formula; system; functional; remark; result
Si-O bond breaking by HF(aq) in SiO2 modeled as a Si(OSiH3)F2-OSiH3 cluster; explicit solvation by 3 further H2O, 1 mol dm⁻³ etchant, by an associative mechanism; ωB97M-V/SMD//B3LYP-D4; "this method missed its lab check; in ωB97M-V/SMD it lies below a neighboring minimum, so is no barrier from that side"; ΔG‡(TS2, H transfer) measured from the separated reactants at 25 °C 32.3 kJ mol⁻¹
cuprite (Cu2O); complex formed by an interstitial H atom and an O monovacancy, defect charge of -1; r²SCAN; such values missed their lab check, which had only other elements; "initial-state Cu 2p core-level shift (CLS) in binding energy vs. pristine bulk, mean over 2 atoms 1.2 Å from the defect centre -0.78 eV; initial-state Cu 2p core-level shift (CLS) in binding energy vs. pristine bulk, mean over 2 atoms 2.4 Å from the defect centre -0.71 eV; initial-state Cu 2p core-level shift (CLS) in binding energy vs. pristine bulk, mean over 2 atoms 2.7 Å from the defect centre -0.89 eV; initial-state Cu 2p core-level shift (CLS) in binding energy vs. pristine bulk, mean over 4 atoms 3.3 Å from the defect centre -0.40 eV"
antipolar orthorhombic (Pbca) HfO2 with Bi on 12.5% of the cation sites and compensating vacancies on 3.12% of the O sites; stress-free, one quasi-random Hf28Bi4O62 cell; HSE06 on r2SCAN+rVV10 geometries; not checked against measurements; E − E_Pca2_1 7.2 meV per formula unit
SiHCH3* → CH3* + SiH* on Si-terminated PtSi(011) (b < a < c); -; optB88-vdW//rev-vdW-DF2; "the same calculation in rev-vdW-DF2 missed its lab check; a stray imaginary mode, so a lower structure may lie near"; intrinsic activation energy of the surface step, from the adsorbed reactant 1.11 eV